Simulation summary

r²SCAN+rVV10 predicts that pristine AlN(10-10) after adsorption of 3.2 HF/nm² (0.93 nm² surface cell) has a mean net atomic charge (Bader) before modification, surface N that gains 1 added H neighbours of -2.42 e, a ⟨q_Bader⟩ after modification, surface N coordinated by 1 added H of -2.07 e, a pre-modification average N–Al back-bond distance (bonds that remain unbroken) at surface N sites that bind 1 added H of 1.804 angstrom and a mean d(N–Al) of intact back bonds, post-modification, surface N with 1 added H of 1.888 angstrom.
r²SCAN+rVV10 predicts that a rearranged, otherwise clean β-Ga2O3(010) slab with HF adsorbed at an areal density of 10.2 nm⁻² (1.37 nm² surface cell) (remark: a rebuilt layer, which a real surface needn't reach) has a mean net atomic charge (Bader) before modification, surface Ga that gains 1 added F neighbours of 1.95 e, a ⟨q_Bader⟩ after modification, surface Ga coordinated by 1 added F of 2.04 e, a pre-modification average Ga–O back-bond distance (bonds that remain unbroken) at surface Ga sites that bind 1 added F of 1.912 angstrom and a mean d(Ga–O) of intact back bonds, post-modification, surface Ga with 1 added F of 1.939 angstrom.
r²SCAN+rVV10 predicts that initially clean MgO(100) with 5.7 nm⁻² of O replaced, each by 2 Br (1.41 nm² surface cell) (remark: a rebuilt layer, which a real surface needn't reach) has an average Bader atomic charge before the modification, for lifted surface Mg bonded to 4 of the added Br of 1.74 e, a post-modification mean Bader charge, lifted surface Mg bonded to 4 added Br of 1.70 e, a Mg–O bond length before modification, averaged over the intact back bonds of raised surface Mg bonded to 4 added Br of 2.098 angstrom and a Mg–O bond length following modification, averaged over the intact back bonds of raised surface Mg bonded to 4 added Br of 1.984 angstrom.
r²SCAN+rVV10 predicts that Si0.5Ge0.5(100)-(2×1) precovered with 1 ML H (one per dimer atom), after adsorptive uptake of 19.6 O/nm² (1.23 nm² surface cell) (remark: a rebuilt layer, which a real surface needn't reach; one random arrangement of the alloy) has an average Bader atomic charge before the modification, for lifted surface Ge bonded to 3 of the added O of 0.14 e and a post-modification mean Bader charge, lifted surface Ge bonded to 3 added O of 2.29 e.
r²SCAN+rVV10 predicts that HBr-adsorbed a-InGaZnO4 (6.0 HBr/nm², initially bare surface) (1.16 nm² surface cell) (remark: a rebuilt layer, which a real surface needn't reach; one patch of a glass that a learned potential made) has a mean net atomic charge (Bader) before modification, surface Ga that gains 1 added Br neighbours of 1.92 e, a ⟨q_Bader⟩ after modification, surface Ga coordinated by 1 added Br of 1.82 e, a pre-modification average Ga–O back-bond distance (bonds that remain unbroken) at surface Ga sites that bind 1 added Br of 1.859 angstrom and a mean d(Ga–O) of intact back bonds, post-modification, surface Ga with 1 added Br of 1.867 angstrom.
r²SCAN+rVV10 gives initially clean Al(110) after adsorption of 8.9 I atoms per nm² (0.90 nm² surface cell) (remark: a rebuilt layer, which a real surface needn't reach) an average Bader atomic charge before the modification, for lifted surface Al bonded to 4 of the added I of -0.07 e and a post-modification mean Bader charge, lifted surface Al bonded to 4 added I of 2.20 e.
r²SCAN+rVV10 gives the (0001) face of beta-Si3N4 bearing, per square nanometer, 6.0 F and 6.0 NH, then modified by adsorption of 1.3 HF per square nanometer (1.50 nm² surface cell) (remark: a rebuilt layer, which a real surface needn't reach) a mean net atomic charge (Bader) before modification, surface Si that gains 1 added F neighbours of 3.22 e, a ⟨q_Bader⟩ after modification, surface Si coordinated by 1 added F of 3.26 e, a pre-modification average Si–N back-bond distance (bonds that remain unbroken) at surface Si sites that bind 1 added F of 1.737 angstrom and a mean d(Si–N) of intact back bonds, post-modification, surface Si with 1 added F of 1.716 angstrom.
r²SCAN+rVV10 gives initially pristine α-Al2O3(0001) after substitution of 2 F for each of 10.2 O atoms per nm² (1.37 nm² surface cell) (remark: a rebuilt layer, which a real surface needn't reach) an average Bader atomic charge before the modification, for lifted surface Al bonded to 3 of the added F of 2.55 e, a post-modification mean Bader charge, lifted surface Al bonded to 3 added F of 2.61 e, an Al–O bond length before modification, averaged over the intact back bonds of raised surface Al bonded to 3 added F of 1.687 angstrom and an Al–O bond length following modification, averaged over the intact back bonds of raised surface Al bonded to 3 added F of 1.726 angstrom.